Simulation summary

compound; space group; lab value; method; remark; result
L21 TmPd2Sn; -; band gap 0 eV (D0_3 (BiF3 type), a metal, no gap); r²SCAN+rVV10; 4f levels left out; calculated energy gap 0.0 eV
calcium hydrogen sulfide; P-3m1, No. 164; -; HSE06; -; calculated lowest direct bandgap 5.06 eV